DFT results

Q: What does r²SCAN give for Hf4Ir2In5 in No. 10?
A: The reflectance (450 nm) is 51 %, the reflectance (550 nm) is 54 %, the reflectance (633 nm) is 55 % and the reflectance (650 nm) is 56 %.

Task: estimate the r²SCAN result for BaAg2Al6 in No. 123.
Answer: reflectance (450 nm) 76 %, reflectance (550 nm) 74 %, reflectance (633 nm) 72 % and reflectance (650 nm) 72 %

Q: What does r²SCAN give for HfRhPdIn in No. 216?
A: The reflectance (450 nm) is 44 %, the reflectance (550 nm) is 36 %, the reflectance (633 nm) is 33 % and the reflectance (650 nm) is 35 %.

Task: estimate the r²SCAN result for MgInGa4 in No. 216.
Answer: reflectance (450 nm) 91 %, reflectance (550 nm) 91 %, reflectance (633 nm) 90 % and reflectance (650 nm) 91 %

Q: What does r²SCAN give for PtCd2Ga in P63/mmc?
A: The reflectance (450 nm) is 60 %, the reflectance (550 nm) is 58 %, the reflectance (633 nm) is 58 % and the reflectance (650 nm) is 58 %.

Q: What does r²SCAN give for HfZnGa6 in No. 123?
A: The reflectance (450 nm) is 73 %, the reflectance (550 nm) is 76 %, the reflectance (633 nm) is 76 % and the reflectance (650 nm) is 76 %.

Task: estimate the r²SCAN result for Ni3Sb2 in No. 72.
Answer: reflectance (450 nm) 54 %, reflectance (550 nm) 57 %, reflectance (633 nm) 59 % and reflectance (650 nm) 59 %

Task: estimate the r²SCAN result for spinel Yb2FeS4.
Answer: reflectance (450 nm) 20 %, reflectance (550 nm) 24 %, reflectance (633 nm) 25 % and reflectance (650 nm) 25 %

Q: What does r²SCAN give for SrNi6In6 in No. 71?
A: The reflectance (450 nm) is 49 %, the reflectance (550 nm) is 50 %, the reflectance (633 nm) is 56 % and the reflectance (650 nm) is 57 %.

Q: What does r²SCAN give for Ca2LaIr9 in No. 166?
A: The reflectance (450 nm) is 64 %, the reflectance (550 nm) is 67 %, the reflectance (633 nm) is 68 % and the reflectance (650 nm) is 68 %.

Q: What does r²SCAN give for Ti4Ta4Mo3 in No. 12?
A: The reflectance (450 nm) is 53 %, the reflectance (550 nm) is 55 %, the reflectance (633 nm) is 58 % and the reflectance (650 nm) is 58 %.

Task: estimate the r²SCAN result for La2Pd3Au in No. 69.
Answer: reflectance (450 nm) 50 %, reflectance (550 nm) 46 %, reflectance (633 nm) 45 % and reflectance (650 nm) 45 %